Calculated properties

With SevenNet-l3i5+D3(BJ) (machine-learned potential), we obtain for Zn2SnGeO6 [R3] a bulk modulus K of 187 GPa.
With PBEsol, we obtain for monoclinic FePSe [P2₁/c] (remark: doubtful: the gap is so narrow that the bands may be inverted) an electron effective mass m* of 1.95 m₀.
Calculations on a tetragonal YNi₂Zn₄(001) slab [P4₂/mnm] (t_film = 6.0 Å) with optPBE-vdW yield a calculated VBM–CBM gap of 0.00 eV.
Calculations on a neutral titanium monovacancy (site 3 of 3) in monoclinic HfTi₃VN₅ [Cm] (supercell size: 30 atoms) with HISS (remark: doubtful: the cells may be in different spin or electronic states, so their differences needn't come from the stated change) yield a total magnetization of the cell of 2.28 Bohr magnetons.
Calculations on a neutral Fe vacancy in ZrFeRhGa [F-43m] (32-atom cell, from the pure elements) with mBEEF (remark: doubtful: it includes the strain energy of another functional's geometry) yield a formation energy of 0.43 eV.
Calculations on Ta4NbAu [Amm2] with SevenNet-l3i5 (machine-learned potential) yield a polycrystalline transverse sound velocity of 1.266 km s⁻¹ and a θD from elastic constants of 162.8 K.
Calculations on tetragonal MgSc₂Fe [P4/mmm] with r2SCAN yield a density of states within about 0.2 eV of the Fermi energy of 0.328 states/eV per atom.
Calculations on the (11-20) surface of MnFe2Ni [R-3m] (6.1 Å film) with PBEsol (remark: doubtful) yield a density of states within about 0.2 eV of the Fermi energy of 1.191 states/eV per atom, a degree of spin polarisation around EF of -25.03 % and a maximum local spin moment of 3.199 Bohr magnetons.
Calculations on cubic ScTaRuFe [F-43m] with PBEsol (remark: without LO-TO splitting) yield a highest optical phonon frequency at Γ of 279 1/cm.
With r2SCAN, we obtain for the (101) surface of Y5Sn3 [I4/mcm] (10.8 Å film) a surface formation energy of 0.98 J/m^2.
With optB86b-vdW, we obtain for the neutral strontium self-interstitial in trigonal SrNiTeO₆ [P312] (27-atom cell, chemical potentials of the pure elements) (remark: doubtful: it includes the strain energy of another functional's geometry) a formation energy of -2.31 eV.
With r2SCAN, we obtain for a tetragonal Pt₅NiGeSi₂(100) slab [I-4m2] (t_film = 3.9 Å) a vacuum work function of 4.94 eV.
With r²SCAN+D3(BJ), we obtain for a neutral iodine monovacancy (site 3 of 3) in monoclinic ordered MgBr₀.₅I₁.₅ [Pm] (supercell size: 24 atoms) an avg. 1NN radial relaxation around the defect (+ outward, − inward) of -0.107 Å and a largest host-atom relaxation distance of 0.202 Å.
With PBEsol, we obtain for trigonal Mg₃Y₃Au₂Al [P31m] a density of states within about 0.4 eV of the Fermi energy of 0.618 states/eV per atom.
Calculations on a monoclinic LiAg₃Ru₂O₆(010) slab [C2/m] (t_film = 4.4 Å) with PBEsol+SOC (remark: doubtful: it includes the strain energy of another functional's geometry) yield a surface formation energy of 1.40 J/m^2.
Calculations on substitutional arsenic on the selenium site in NaCl-type tin(II) selenide (substitution level 1/16) with PBEsol (remark: doubtful) yield a substitution energy E_sub of 0.84 eV.